DFT results

We ran DFT (r2SCAN) on RaThN2 (space group P63/mmc) and found that its distance to the next valence band is 0.44 eV.
When monoclinic K2NaBiF6 (space group P2_1/c, #14) is calculated with DFT (r2SCAN), the distance to the next valence band is 0.00 eV.
We ran r²SCAN+rVV10 on AlSeCl7 (space group P1) and found that its distance to the next valence band is 0.02 eV.
When Cd6NiO8 (space group Fm-3m) is calculated with r²SCAN+U, the distance to the next valence band is 0.00 eV.